Computed values

When SrCdGeSe₄ (space group Ama2, #40) is calculated with r2SCAN+rVV10, the occupied Se 4p band center relative to the valence band maximum is -1.95 eV.

We ran r2SCAN meta-GGA on Zr₃TiCo₃ (space group C2/m, #12) and found that its 4d-projected electron count per Zr site in the occupied bands is 3.1, its zirconium 4d band centre (filled states only, Fermi level at zero) is -2.09 eV, its 3d-projected electron count per Ti site in the occupied bands is 2.9, its titanium 3d band centre (filled states only, Fermi level at zero) is -1.94 eV, its 3d-projected electron count per Co site in the occupied bands is 7.9 and its cobalt 3d band centre (filled states only, Fermi level at zero) is -2.04 eV.

When NbV₅Ir₂ (space group P4̄m2, #115) is calculated with r2SCAN meta-GGA, the imaginary dielectric function ε_2 (interband only) at 3 eV is 18 and the imaginary dielectric function ε_2 (interband only) at 5 eV is 11.

When Ba₂PdZn₂ (space group C2/m, #12) is calculated with r2SCAN meta-GGA, the DOS at E_F is 0.60 per eV per atom.

We ran r2SCAN+rVV10 on C₁₂H₁₀Br₂CdN₄S₂ (space group C2/c, #15) and found that its hole effective mass at 11° from [101] is 1.8 m_0, its m_h* along b is 3.1 m_0 and its hole effective mass at 17° from [101̄] is 14 m_0.

We ran r2SCAN meta-GGA on ScHf₂TiN₄ (space group P2/m, #10) and found that its 3d-projected electron count per Sc site in the occupied bands is 1.6, its scandium 3d band centre (filled states only, Fermi level at zero) is -4.33 eV, its 5d-projected electron count per Hf site in the occupied bands is 2.3, its hafnium 5d band centre (filled states only, Fermi level at zero) is -4.97 eV, its 3d-projected electron count per Ti site in the occupied bands is 2.5 and its titanium 3d band centre (filled states only, Fermi level at zero) is -3.30 eV.

We ran r2SCAN meta-GGA on La₄Ni₃Pb₄ (space group R3, #146) and found that its mean atoms-in-molecules (AIM) charge on La is 1.27 e, its mean atoms-in-molecules (AIM) charge on Ni is -0.69 e and its mean atoms-in-molecules (AIM) charge on Pb is -0.75 e.

We ran r2SCAN meta-GGA on Sc₆AlSb₂ (space group P6̄2m, #189) and found that its volume is 23.3 Å³/atom.

When V5O12 (space group P21/c) is calculated with r2SCAN+U shifted to the HSE06 gap, the calculated blueshift of the absorption onset from the bandgap is 0.05 eV, the direct absorption onset at α = 10 μm⁻¹ is 2.25 eV, the absorption coefficient at 589 nm from direct transitions is 8.1 per μm and the ideal solar cell efficiency for a 0.5 μm thick absorber with direct absorption only is 20.4 %.

When C₂₆H₃₈N₄O₈P₂ (space group P1̄, #2) is calculated with r2SCAN+rVV10, the hull distance is 147 meV atom⁻¹, the energy of cohesion is 4.72 eV atom⁻¹ and the D_calc is 1.50 g/cm^3.

When La₃Pd₂Sn₇ (space group Cmmm, #65) is calculated with r2SCAN meta-GGA, the optical absorption per unit volume of a small spherical particle in water between 400 and 700 nm is 15 μm²/μm³ and the optical absorption per unit volume of a small spherical particle in water between 700 and 1350 nm is 4.5 μm²/μm³.

When Cs₂AgErCl₆ (space group Fm3̄m, #225) is calculated with r2SCAN+rVV10 shifted to the HSE06 gap, the direct absorption onset at α = 10 μm⁻¹ is 5.95 eV, the absorption coefficient at 589 nm from direct transitions is 0.00 per μm and the ideal solar cell efficiency for a 0.5 μm thick absorber with direct absorption only is 0.0 %.

We ran r2SCAN+rVV10 on Pb₄GeTeS₄ (space group R3m, #160) and found that its density of states effective mass for electrons is 0.40 m_0, its conduction band effective density of states N_c at 300 K is 6.5e+18 per cm³, its energy difference between the first and second conduction bands is 0.98 eV, its effective mass of a hole (m*_h) is 0.19 m_0, its m*_DOS,h is 0.39 m_0 and its effective density of states in the valence band at 300 K is 6.1e+18 per cm³.

We ran r2SCAN meta-GGA on ZnPdGaO₄ (space group C2/m, #12) and found that its 3d-projected electron count per Zn site in the occupied bands is 9.9, its zinc 3d band centre (filled states only, Fermi level at zero) is -6.33 eV, its 4d-projected electron count per Pd site in the occupied bands is 8.2, its palladium 4d band centre (filled states only, Fermi level at zero) is -3.95 eV, its 4s-projected electron count per Ga site in the occupied bands is 0.5 and its gallium 4s band centre (filled states only, Fermi level at zero) is -7.37 eV.

When WC-type ZrS (space group P-6m2) is calculated with r2SCAN meta-GGA (remark: metallic, and in good metals electrons carry most of the heat), the Pugh's ratio B/G is 1.59, the longitudinal elastic wave velocity (v_l) is 6.88 km s⁻¹, the shear-wave speed c_s is 4.02 km s⁻¹, the v_m is 4.46 km s⁻¹, the Debye temperature θ_D is 507 K and the κ_ph,min is 1.2 W/m-K.

We ran r2SCAN meta-GGA on La₃ZnAl (space group Cmcm, #63) and found that its mean Bader basin volume V_Bader of La is 29.1 Å³, its mean Bader basin volume V_Bader of Zn is 27.4 Å³ and its mean Bader basin volume V_Bader of Al is 32.2 Å³.

When C₄H₄CdCl₂N₆ (space group C2/c, #15) is calculated with r2SCAN+rVV10, the principal component of the electric field gradient at the cadmium site is -1.38 ×10²¹ V/m² and the asymmetry parameter of the electric field gradient at Cd is 0.48.

We ran r2SCAN meta-GGA on Ba₄Ta₂WO₁₂ (space group R3m, #160) and found that its m_h* (ab plane) is 3.9 m_0 and its hole effective mass along the c axis is 18 m_0.

When Sr₂Pt₄GaSi₃ (space group P4̄m2, #115) is calculated with r2SCAN meta-GGA, the R(450 nm) is 51 %, the R(550 nm) is 62 %, the R(633 nm) is 62 % and the R(650 nm) is 62 %.

When NaBaBiHfO₆ (space group F4̄3m, #216) is calculated with HSE06 hybrid DFT, the calculated bandgap energy is 3.13 eV.

When CsRbK₄Bi₂ (space group P6̄m2, #187) is calculated with r2SCAN+rVV10, the absolute value of the nuclear quadrupole coupling constant of rubidium is 25.0 MHz and the highest nuclear quadrupole resonance frequency of rubidium is 12.5 MHz.

When YCoZn (space group C2/m, #12) is calculated with r2SCAN meta-GGA, the PDOS(E_F) of yttrium 4d orbitals per eV per atom of Y is 0.68, the PDOS(E_F) of cobalt 3d orbitals per eV per atom of Co is 0.48 and the PDOS(E_F) of zinc 3d orbitals per eV per atom of Zn is 0.008.

We ran r2SCAN meta-GGA on Y₄NiAg (space group F4̄3m, #216) and found that its colour parameter L* is 80, its CIE 1976 a* coordinate is -1, its CIELAB b* is -3 and its chroma (C*_ab) is 3.

When ScRh₂Ge (space group Cmcm, #63) is calculated with r2SCAN meta-GGA, the optical absorption per unit volume of a small spherical particle in water between 400 and 700 nm is 14 μm²/μm³ and the optical absorption per unit volume of a small spherical particle in water between 700 and 1350 nm is 6.2 μm²/μm³.